Calculations on cubic KBaAs in F-43m with an independent-particle absorption spectrum (r²SCAN+rVV10, shifted to HSE06's gap) yield an ion-clamped dielectric constant within the independent-particle approximation (IPA) of 5.85, a static birefringence Δn (IPA) of 0.000, an independent-particle refractive index in the long-wavelength limit of 2.42, a polarization-dependent absorption edge shift of 0.00 eV and a calculated absorption onset relative to the band gap of 0.45 eV. With r²SCAN+rVV10, we obtain for orthorhombic Rb2PtSe2 in Immm a D_calc of 6.06 g/cc, an energy above the convex hull of competing phases of -93 meV atom⁻¹ and a cohesive energy of 3.69 eV/atom.